Simulation summary

When Ni2CuPtFe (Pm) (Pm order with 43% unlike pairs) is calculated with EAM (force field), the energy relative to the Pm order with 47% unlike pairs is 2.338 meV/atom.

We ran rev-vdW-DF2 on Ga7AsSb6 (I-4m2) and found that its calculated band gap is 0.0 eV.